First-principles data

When orthorhombic NiGe (space group Pnma) is calculated with DFT-PBEsol, the density of states within about 0.4 eV of the Fermi level is 0.315 states/eV per atom.
When ZrTiTa2Ge2 (space group I4mm) is calculated with DFT-HSE06, the density of states within about 0.4 eV of the Fermi level is 0.408 states/eV per atom.
We ran HSE12s on O₂PtRh (space group R3̄m, #166) and found that its density of states within about 0.4 eV of the Fermi level is 0.067 states/eV per atom.
When P₅Ta₃ (space group Cmcm, #63) is calculated with r2SCAN+SOC, the density of states within about 0.4 eV of the Fermi level is 0.503 states/eV per atom.
We ran rVV10 on Ag₅Pt (space group P2/m, #10) and found that its density of states within about 0.4 eV of the Fermi level is 0.280 states/eV per atom.
When CuGa₃In₂O₆ (space group C2/m, #12) (+1.5% biaxial strain parallel to (001)) is calculated with N12, the density of states within about 0.4 eV of the Fermi level is 0.214 states/eV per atom.
When Co₆GaSn₄Zn (space group P6/mmm, #191) (in the Co₆ZnGaGe₄ lattice) is calculated with GAM, the density of states within about 0.4 eV of the Fermi level is 0.908 states/eV per atom, the spin polarisation near the Fermi level is -45.26 % and the largest spin moment on one atom is 0.773 μB.
When PdPt₃V₂ (space group Pmm2, #25) is calculated with DFT-HSE06, the density of states within about 0.4 eV of the Fermi level is 0.519 states/eV per atom.
When ordered Pd₃In₁.₅Ga₀.₅Hf (space group Cmmm, #65) is calculated with DFT-HSE06, the density of states within about 0.4 eV of the Fermi level is 0.275 states/eV per atom.
We ran DFT-r2SCAN on CaFe₃Si₆Sr₂ (space group C2/m, #12) and found that its density of states within about 0.4 eV of the Fermi level is 0.651 states/eV per atom.
We ran vdW-DF3-opt2 on ordered Zn₀.₇₅Cd₀.₂₅O (space group Pm3̄m, #221) and found that its density of states within about 0.4 eV of the Fermi level is 0.075 states/eV per atom, its shear modulus (Hill average) is 57.95 GPa, its Young's modulus (Hill average) is 155.6 GPa, its highest zone-centre vibration of the computed cell is 526.4 cm⁻¹, its Poisson's ratio (Hill average) is 0.342 and its longitudinal speed of sound in a polycrystal is 5.838 km/s.
When WS3 (space group Pmma) is calculated with AM05 (remark: doubtful), the density of states within about 0.4 eV of the Fermi level is 0.276 states/eV per atom.
We ran DFT (LDA) on Rh₄TaV₃ (space group I4/mmm, #139) and found that its density of states within about 0.4 eV of the Fermi level is 1.077 states/eV per atom.
We ran LDA (VWN) on InLu₂Zn (space group P4/mmm, #123) and found that its density of states within about 0.4 eV of the Fermi level is 0.635 states/eV per atom.
We ran DFT-HSE06 on Cd₂Pt (space group Fm3̄m, #225) (remark: doubtful) and found that its density of states within about 0.4 eV of the Fermi level is 0.304 states/eV per atom.
When Mo₂S₈TaW (space group P3m1, #156) (+1.5% biaxial strain parallel to (0001)) is calculated with GFN1-xTB (tight binding) (remark: doubtful: it relaxed to a cell whose proportions differ from the given one's by over 8%), the density of states within about 0.4 eV of the Fermi level is 0.237 states/eV per atom, the energy relative to the unstrained cell is 4.958 meV/atom and the mean in-plane stress, positive in tension is 2.901 GPa.